1. D022 VPt3, biaxial ε∥ = +0.75%, (100) plane: PBEsol+DMFT calculated energy band gap 0.0 eV